Computed values

| Formula | Space group | System | Theory | Remark | ⁵¹V HFC tensor eigenvalue with the smallest absolute value [MHz] | Intermediate-magnitude principal value of the ⁵¹V hyperfine tensor [MHz] | ⁵¹V principal hyperfine parameter A_ii of greatest magnitude [MHz] | Core-polarization contribution to the isotropic ⁵¹V hyperfine coupling constant [MHz] |
|---|---|---|---|---|---|---|---|---|
| α-Al2O3 | R-3c | vanadium (V, which isn't a vacancy) on Al's site, charge 0, spin 1, about C3 symmetry, nucleus: V with 6 O at 1.94 to 2.03 Å, part of the defect and with the most spin | HSE06 hybrid DFT | transition-metal guests' couplings missed their lab check; the orbital term is left out, and may be large | -92.9 | -92.9 | -197 | -234 |